boron on Si sites in the B20 CoSi(001) / N-terminated TiN(111) coincidence interface, substituting at the most open Si lattice site, areal density one solute per 1.15 nm², 6:15 cell matching, rotation angle 0°, TiN in-plane strains of 1.5% and -2.4%
functional: r2SCAN
remark: not checked against measurements; an idealized interface, with no sites tried inside the TiN; r2SCAN probably overstates its magnetism; may not be fully relaxed; the host has moments that may be an artifact; the interface was relaxed in a higher electronic state
E_seg relative to a substitutional site in bulk CoSi (negative if bound): -0.41 eV